Formula & Space group & System & Method & Remark & Result \\
\hline
YCF7 & P21, monoclinic & - & r2SCAN+rVV10 & - & theoretical band gap E_g 8.4 eV \\
Co2PdZn2 & P4/mmm, tetragonal & - & r²SCAN & - & bulk modulus B 160 GPa \\
MgVO2 & R-3m, rhombohedral & transition: Néel & HSE06 fit to orders & - & paramagnetic Curie temperature θ_p by energy-mapping analysis with HSE06 -1606 K \\
TiIn2Sn & Pmma, orthorhombic & - & r²SCAN & - & formation energy -0.2 eV/atom \\
Ca2NF & R-3m & - & r²SCAN & - & bulk modulus B 75 GPa \\
Co2Pd5PbSeS & I4mm, tetragonal & (1 1 8) surface & r²SCAN & - & surface energy γ 0.9 J/m² \\
K3OsNb2O9 & P-3m1, trigonal & - & r2SCAN, by a search for non-collinear orders & - & M_tot (noncollinear) 0.00 μB per formula unit \\
Rb3TlCu2Ti3Se8 & R-3m, rhombohedral & - & r²SCAN & - & shear modulus G 27 GPa; Young's modulus E 69 GPa \\
HfFe4Ge2 & P42/mnm, tetragonal & - & r²SCAN & - & energy lowering from the most stable collinear to a spiral spin structure 0.0 meV per magnetic atom; magnitude of the spin-spiral wave vector q 0 ° per nm; angular deviation δθ from collinearity for the nearest twisted spin pair in the magnetic spiral 0.00 deg \\
ScCo2Ge & Fm-3m & - & r²SCAN & - & average volume per atom 13 A^3/atom \\
MnPd7Be8 & Pm-3m, cubic & - & r²SCAN & - & D_calc 8.13 g cm⁻³; E_coh per atom 4.40 eV/atom; density of states at the Fermi energy 0.279 per eV per atom \\
BeNiAlO4 & Pnma & - & r2SCAN+U & - & D_calc 4.51 g cm⁻³; signed distance to the hull of all other phases (positive above) 42 meV/atom \\
Bi3NbO3 & P21, monoclinic & no spin & r2SCAN+rVV10 & - & D_calc 8.37 g cm⁻³; E_coh per atom 4.82 eV/atom; density of states at the Fermi energy 0.195 per eV per atom \\
MgTiNb2 & P63/mmc, hexagonal & - & r²SCAN & - & D_calc 5.75 g cm⁻³; signed distance to the hull of all other phases (positive above) 240 meV/atom; E_coh per atom 4.57 eV/atom; density of states at the Fermi energy 1.09 per eV per atom \\
MnAlB4 & I-4m2 & - & r²SCAN & - & bulk modulus B 176 GPa \\
MnFeAs2 & Pmc21, orthorhombic & - & r²SCAN & not an altermagnet & degree of spin polarisation of a current flowing in the best direction 0.00 %; maximum altermagnetic splitting ΔE_max 0.00 eV; avg. altermagnetic splitting ΔE_avg 0.000 eV \\